Computed values

With r²SCAN, we obtain for rhombohedral HfZr₃S₆Se₂ [R3̄m] (with the lattice vectors of TiZr₃S₆Se₂) a bulk modulus K of 51 GPa.